## rhombohedral C60 polymer (C), B_{C} center
the study of a defect (r2SCAN+rVV10, along one configuration coordinate) results
room-temperature linewidth of the acceptor emission band: 0.16 eV

## HgCu₂GeSeS₃ (space group Cm, monoclinic), Ni_{Cu} center
the study of a defect (r2SCAN, along one configuration coordinate) results
room-temperature linewidth of the acceptor emission band: 0.19 eV

## VCu₃S₄ (space group P-43m, cubic), Ni_{Cu} center
the study of a defect (r2SCAN, along one configuration coordinate) results
room-temperature linewidth of the acceptor emission band: 0.13 eV